Simulation summary

Formula & Case & Method & Remark & Result \\
\hline
amorphous In-Ga-Zn-O (In:Ga:Zn = 2:1:2) & O atom (bonded to 1 In and 3 Zn at 1.98 to 2.11 Å), undefected host, quenched structure no. 4 & r2SCAN with semicore states & such values missed their lab check; a learned potential made the glass & ¹⁷O QCC (C_Q) -3.89 MHz \\
the aqueous reaction H2O + [GeF5]⁻ → HF + [GeF4(OH)]⁻ & undissociated molecules at 1 mol/L in pure water, no explicit solvent & ωB97M-V/C-PCM//B3LYP-D4 & checked against only a few measurements & ΔG_rxn at 25 °C 20.6 kJ/mol \\
4-formula-unit perovskite SrTiO3 cell containing 1 Y in place of Ti and 1 H on interstitial sites & lowest-energy configuration found, zero stress, space group P1, pseudocubic axes a ≤ b ≤ c, single-domain response at 0 K and constant strain & r2SCAN+rVV10 with PBEsol's Born charges and ε∞ & this method missed its lab check; the cell is polar, so this may be a frozen ferroelectric's response; omits the quantum motion that keeps real SrTiO3 non-polar & mean static relative permittivity 54.8; zero-frequency relative permittivity along a 76.6; static εr along b 65.4; zero-frequency relative permittivity for E ∥ c 22.5 \\
polar orthorhombic (Pca21) HfO2 with Mg on 3.12% of the cation sites and compensating vacancies on 1.56% of the O sites & (111) film at -3% biaxial strain, one quasi-random Hf31MgO63 cell & r2SCAN+rVV10 & - & V/N_cation 32.01 Å^3; ⟨δ_polar⟩ of the anions from fluorite sites 0.290 Å; mean in-plane stress (tensile positive) -13.0 GPa \\
single Zr atom on freestanding pristine monolayer 1T-ZrS2 & as-landed position, N_sheet = 48 with PBC & HSE06+rVV10 on r2SCAN+rVV10 geometries & - & HOMO energy relative to the vacuum level on the atom's side -5.05 eV; LUMO energy relative to the vacuum level on the atom's side -4.45 eV \\
Ni vacancy on Ni/Si-terminated δ-Ni2Si(001) & unreconstructed, termination with the lowest surface energy & PBEsol + transition-state theory with r2SCAN vibrations & the same calculation in r2SCAN missed its lab check on pure metals' adatoms; a lower path may exist; a lower form of the defect may exist; this ideal face wouldn't be stable in equilibrium & log10 of the defect diffusion coefficient in cm²/s at 300 °C perpendicular to [010] -14.5; log10 of the surface mass-transport diffusivity δD (cm³/s) at 100 °C across [010], stoichiometric crystal -37.2; log10 of the surface mass-transport diffusivity δD (cm³/s) at 300 °C across [010], stoichiometric crystal -26.9; log10 of the surface mass-transport diffusivity δD (cm³/s) at 400 °C across [010], stoichiometric crystal -24.1 \\
a-SiO2 with an OH site density of 4.1 sites/nm² & bis(ethylcyclopentadienyl)ruthenium adsorbed on a full inhibitor layer of CF3COOH (bound by CF3COOH + OH* → C2O2F3* + H2O; 3.4 per nm²), 1.45 nm² surface unit cell & transition-state theory on rev-vdW-DF2//r2SCAN+rVV10 & not checked against measurements; crowded by its periodic images; one patch of a glass that a learned potential made; the slab has a lower form; with estimated vibrations & lg(k_des/s⁻¹), molecular desorption, T = 150 °C 12.1 \\
[Sc(H2O)7]^3+ + NH2OH <=> [Sc(NH2OH)(H2O)6]^3+ + H2O (aqueous) & ligand, in any protonation state: hydroxylamine & r2SCAN-D4/SMD//B3LYP-D4 with 12 explicit outer waters & the same calculation in ωB97M-V/SMD missed its lab check; the method's mean absolute error on like measurements is 1.9 log units; a structure keeps a stray imaginary mode & log10 of the complex formation constant at 25 °C 6.7 \\